DFT results

We ran r²SCAN on La5ZnPb3 (P6_3/mcm) (-1.6% biaxial strain in the (0001) plane) and found that its out-of-plane strain ε_⊥ for the (0001) orientation is 1.787 %. When ZrSeTe (P3m1) (+1.2% biaxial strain in the (0001) plane) is calculated with r2SCAN+rVV10, the out-of-plane strain ε_⊥ for the (0001) orientation is -0.682 %. When Hf3Ru4Zn (R-3m) (+3% biaxial strain in the (0001) plane) is calculated with r²SCAN, the out-of-plane strain ε_⊥ for the (0001) orientation is -2.279 %. We ran r²SCAN on Hg2ZnSb2 (P3m1) (-1% biaxial strain in the (0001) plane) and found that its out-of-plane strain ε_⊥ for the (0001) orientation is 0.960 %. We ran HSE06 on BaSiO3 (R-3m) (-0.75% biaxial strain in the (0001) plane) and found that its out-of-plane strain ε_⊥ for the (0001) orientation is 0.151 %. We ran r2SCAN+D3(BJ) on InGa7Se7S (P3m1) (+2% biaxial strain in the (0001) plane) and found that its out-of-plane strain ε_⊥ for the (0001) orientation is -1.172 %. When MgLaNi2Ga2 (P-3m1) (+2.4% biaxial strain in the (0001) plane) is calculated with r²SCAN, the out-of-plane strain ε_⊥ for the (0001) orientation is -1.380 %. We ran r2SCAN+rVV10 on ZrPt4S7Se3 (P3m1) (+0.8% biaxial strain in the (0001) plane) and found that its out-of-plane strain ε_⊥ for the (0001) orientation is -1.253 %. When Mg3La3Pt2Pd (P-62m) (+1% biaxial strain in the (0001) plane) is calculated with r²SCAN, the out-of-plane strain ε_⊥ for the (0001) orientation is -1.143 %. We ran r²SCAN on ScPdCu3Ni (R3m) (+0.5% biaxial strain in the (0001) plane) and found that its out-of-plane strain ε_⊥ for the (0001) orientation is -0.429 %. We ran GGA-PBEsol on CsScMnI6 (P312) (+1.5% biaxial strain in the (0001) plane) and found that its out-of-plane strain ε_⊥ for the (0001) orientation is -1.922 %. We ran r²SCAN on TiWCSi (R3m) (+2.4% biaxial strain in the (0001) plane) and found that its out-of-plane strain ε_⊥ for the (0001) orientation is -2.655 %. When BaSrRhGe (R3m) (-1% biaxial strain in the (0001) plane) is calculated with r²SCAN, the out-of-plane strain ε_⊥ for the (0001) orientation is 0.285 %. We ran r²SCAN on Pt3Cu4 (R3m) (-1% biaxial strain in the (0001) plane) and found that its out-of-plane strain ε_⊥ for the (0001) orientation is 0.922 %. We ran HSE06 on Ba2PbTe3 (P-3m1) (+1% biaxial strain in the (0001) plane) and found that its out-of-plane strain ε_⊥ for the (0001) orientation is -1.035 %. When Sn2GeSeTe2 (P3m1) (-1% biaxial strain in the (0001) plane) is calculated with r²SCAN, the out-of-plane strain ε_⊥ for the (0001) orientation is 1.372 %. When CsLaSTe (R3m) (-1.2% biaxial strain in the (0001) plane) is calculated with HSE06, the out-of-plane strain ε_⊥ for the (0001) orientation is 0.812 %. When CoPd5 (P-6m2) (+0.8% biaxial strain in the (0001) plane) is calculated with GGA-PBEsol, the out-of-plane strain ε_⊥ for the (0001) orientation is -0.687 %. When Ti2PtAl3 (P6_3/mmc) (+3% biaxial strain in the (0001) plane) is calculated with GGA-PBEsol, the out-of-plane strain ε_⊥ for the (0001) orientation is -1.987 %. When Hf3ZrS5Te3 (P3m1) (+2.4% biaxial strain in the (0001) plane) is calculated with r2SCAN+D3(BJ), the out-of-plane strain ε_⊥ for the (0001) orientation is -1.311 %. We ran r²SCAN on BaLaPd2P2 (P-3m1) (-3.6% biaxial strain in the (0001) plane) and found that its out-of-plane strain ε_⊥ for the (0001) orientation is 2.732 %. We ran r²SCAN on Cd2Zn4S5Te (P3) (-3% biaxial strain in the (0001) plane) and found that its out-of-plane strain ε_⊥ for the (0001) orientation is 2.104 %. We ran r²SCAN on La2Cu2PbSn (P-6m2) (-1.6% biaxial strain in the (0001) plane) and found that its out-of-plane strain ε_⊥ for the (0001) orientation is 1.742 %. When MgCu5S5Se (P3m1) (+1.5% biaxial strain in the (0001) plane) is calculated with r²SCAN, the out-of-plane strain ε_⊥ for the (0001) orientation is -1.460 %.